DFT results

Q: What does r²SCAN+rVV10 give for Im-3m Fe(110) on Pm-3m YZn(110)?
A: The work of separation is 3.21 J/m², the shortest distance across is 2.55 Å and the contact potential is 1.11 eV.

Q: What does a dielectric-dependent hybrid with spin–orbit coupling give for SrSnO$_{3}$/Ag$_{0.5}$Na$_{0.5}$TaO$_{3}$ on a (001) AgTaO$_{3}$ substrate (remark: this method failed a lab check: barrier for electrons)?
A: The electron barrier from the first layer into the second is -0.0342 eV.

Task: estimate the r²SCAN+rVV10 with HSE06 band edges result for the tetragonal Ba$_{2}$ZnN$_{2}$(101)/rhombohedral CaGa$_{2}$As$_{2}$(11$\bar{2}$0) heterointerface.
Answer: valence offset (film less substrate) -0.562 eV and conduction offset (film less substrate) 0.219 eV

Q: What does r²SCAN+rVV10 with HSE06 band edges give for tetragonal Cu2ZnGeS4(001) covered by cubic SrPd2(100) (remark: this method failed a lab check: a barrier's change between two metals on one substrate)?
A: The electron barrier is 0.272 eV and the hole barrier is 1.39 eV.

Q: What does r²SCAN+rVV10 give for tetragonal LaOBr(001) on antifluorite Na$_{2}$O(110)?
A: The work of separation is 0.235 J/m², the shortest distance across is 2.98 Å and the interface dipole is 0.0663 eV.

Q: What does r²SCAN+rVV10 with HSE06 band edges give for the fcc Ag(110)/tetragonal SrS$_{2}$(100) interface, lattice match 3 (remark: this method failed a lab check: a barrier's change between two metals on one substrate)?
A: The electron barrier is 1.32 eV and the hole barrier is 1.06 eV.

Q: What does r²SCAN+rVV10 give for orthorhombic P(010) on tetragonal CaO$_{2}$(001)?
A: The work of separation is 1.24 J/m², the shortest distance across is 1.50 Å and the interface dipole is -0.563 eV.

Q: What does r²SCAN+rVV10 give for trigonal NiTe$_{2}$(0001) on tetragonal BaTiO$_{3}$(100)?
A: The shortest distance across is 3.08 Å and the interface dipole is -0.178 eV.